First-principles data

r²SCAN+rVV10 predicts that a film of Cd(0001) (P6$_{3}$/mmc) on Nb$_{5}$Ge$_{3}$(110) (I4/mcm) has an ideal work of separation (W$_{sep}$) of 2.18 J/m2, a shortest film–substrate distance of 2.84 Å and a contact potential difference of -0.0148 eV.
r²SCAN+rVV10 predicts that a film of Nb$_{3}$Se$_{4}$(11$\bar{2}$0) (P6$_{3}$/m) on Cu(100) (Fm$\bar{3}$m), lattice match 2 has an ideal work of separation (W$_{sep}$) of 1.31 J/m2, a shortest film–substrate distance of 2.29 Å and a contact potential difference of 0.0735 eV.